Calculated properties

Compound  System  Theory  Remark  Result
ZrSiO₄ in the amorphous state  reaction Si-O + H2O → Si-OH + H-O of one molecule with one Si-O bond, one bond selected for low product energy, r = 1.62 Å, CN(attacked Si) = 4 O, CN(leaving O) = 1 Si + 2 Zr, angles to the bond at the leaving atom 90° and 171°  transition-state theory on r2SCAN+rVV10  not checked against measurements; a learned potential made the glass; other bonds change too; may be several orders of magnitude too high; the search is unsure in glasses with a metal; the attacked bond doesn't fully break; a higher saddle may lie on the way; no tunnelling or back reaction  log10 per-bond rate (s⁻¹, equilibrated with 1 bar of gas, 25 °C) -2.2
HfO₂ in the amorphous state  reaction Hf-O + H2 → Hf-H + H-O of one molecule with one Hf-O bond, for one 2 Å Hf–O linkage taken as typical, its attacked Hf having 5 bonds to O and its outgoing O bridging 4 Hf at 102°, 108° and 123° to the linkage  transition-state theory on r2SCAN+rVV10  not checked against measurements; a learned potential made the glass; other bonds change too; the search is unsure in glasses with a metal; rough, as the saddle's unstable mode wasn't resolved; the attacked bond doesn't fully break; a higher saddle may lie on the way; no tunnelling or back reaction  log10 per-bond rate (s⁻¹, equilibrated with 1 bar of gas, 400 °C) -9.7; log10 per-bond rate (s⁻¹, equilibrated with 1 bar of gas, 900 °C) -3.0
Na₂Si₂O₅ in the amorphous state  reaction Si-O + H2O → Si-OH + H-O of one molecule with one Si-O bond, one bond selected for low product energy, r = 1.67 Å, CN(attacked Si) = 4 O, CN(leaving O) = 2 Si + 1 Na, angles to the bond at the leaving atom 92° and 150°  transition-state theory on r2SCAN+rVV10  not checked against measurements; a learned potential made the glass; other bonds change too; the search is unsure in glasses with a metal; rough, as the saddle's unstable mode wasn't resolved; no tunnelling or back reaction  log10 per-bond rate (s⁻¹, equilibrated with 1 bar of gas, 400 °C) -0.5; log10 per-bond rate (s⁻¹, equilibrated with 1 bar of gas, 900 °C) 1.6
amorphous Zn2SiO4  reaction Si-O + HF → Si-F + H-O of one molecule with one Si-O bond, at one 1.6 Å bond picked for a low transition state, with the attacked Si bonded to 4 O, and the leaving O to 1 Si and 1 Zn at an angle of 109° to the bond  transition-state theory on r2SCAN+rVV10  not checked against measurements; a learned potential made the glass; other bonds change too; the search is unsure in glasses with a metal; rough, as the saddle's unstable mode wasn't resolved; a higher saddle may lie on the way; no tunnelling or back reaction  log10 per-bond rate (s⁻¹, equilibrated with 1 bar of gas, 400 °C) 8.1; log10 per-bond rate (s⁻¹, equilibrated with 1 bar of gas, 900 °C) 7.5
phosphosilicate glass with one P to eight Si (modelled as Si32P4O74)  reaction P-O + HF → P-F + H-O of one molecule with one P-O bond, at one 1.58 Å bond picked for a low transition state, with the attacked P bonded to 4 O, and the leaving O to 2 P at an angle of 132° to the bond  transition-state theory on r2SCAN+rVV10  not checked against measurements; the glass is a bond-switching model; other bonds change too; may be several orders of magnitude too high; the highest of 3 saddles; the H passes by way of another atom; rough, as the saddle's unstable mode wasn't resolved; a higher saddle may lie on the way; no tunnelling or back reaction  log10 per-bond rate (s⁻¹, equilibrated with 1 bar of gas, 25 °C) -1.0
Si₂₈B₂₄N₅₄C₈H₁₀ model of amorphous SiBCN with 8 at.% hydrogen  reaction B-N + NH3 → B-NH2 + H-N of one molecule with one B-N bond, for one 1.58 Å bond taken as typical, with N (coordinated to 3 B and 1 Si, at 103°, 106° and 136° to the bond) displaced from the attacked B (3-fold coordinated by N)  transition-state theory on r2SCAN+rVV10  not checked against measurements; the glass is a bond-switching model; other bonds change too; this glass's gap and easiest reactions may be those of defects; may be several orders of magnitude too high; no tunnelling or back reaction  log10 per-bond rate (s⁻¹, equilibrated with 1 bar of gas, 25 °C) -27.3
HfSiO₄ in the amorphous state  reaction Hf-O + H2O → Hf-OH + H-O of one molecule with one Hf-O bond, bond selected as typical, Hf–O distance 2.07 Å, first shell of 6 O for the attacked Hf and 3 Hf for the leaving O, Hf–O–Hf angles involving the bond 98°, 138°  transition-state theory on r2SCAN+rVV10  not checked against measurements; a learned potential made the glass; other bonds change too; the search is unsure in glasses with a metal; the attacked bond doesn't fully break; no tunnelling or back reaction  log10 per-bond rate (s⁻¹, equilibrated with 1 bar of gas, 400 °C) 2.8; log10 per-bond rate (s⁻¹, equilibrated with 1 bar of gas, 900 °C) 4.3
Si₂N₂O in the amorphous state  reaction Si-N + H2O → Si-OH + H-N of one molecule with one Si-N bond, single representative site, d(Si–N) = 1.75 Å, attacked Si coordination: 1 O + 3 N, leaving N coordination: 3 Si, ∠Si–N–Si = 87° and 134° to the breaking bond  transition-state theory on r2SCAN+rVV10  not checked against measurements; a learned potential made the glass; other bonds change too; the attacked bond doesn't fully break; no tunnelling or back reaction  log10 per-bond rate (s⁻¹, equilibrated with 1 bar of gas, 400 °C) -13.7; log10 per-bond rate (s⁻¹, equilibrated with 1 bar of gas, 900 °C) -5.7
amorphous SiO_x (x = 1.75) in a supercell of composition Si₄₀O₇₀  reaction Si-O + NH3 → Si-NH2 + H-O of one molecule with one Si-O bond, a single typical 1.61 Å bond between the attacked Si (bound to 4 O) and the leaving O (bound to 2 Si, bond angle 142°)  transition-state theory on r2SCAN+rVV10  not checked against measurements; the glass is a bond-switching model; other bonds change too; may be several orders of magnitude too high; rough, as the saddle's unstable mode wasn't resolved; no tunnelling or back reaction  log10 per-bond rate (s⁻¹, equilibrated with 1 bar of gas, 25 °C) -23.3